First-principles data

* InGaZnO4 (amorphous, low density, 4.75 g/cm³), Ga atom (bonded to 4 O at 1.76 to 1.89 Å), defect-free, quenched sample 5: r²SCAN with semicore states (remark: such values missed their lab check; a learned potential made the glass; the sign means little, as η is near 1) C_Q (e²qQ/h) of ⁷¹Ga 28.1 MHz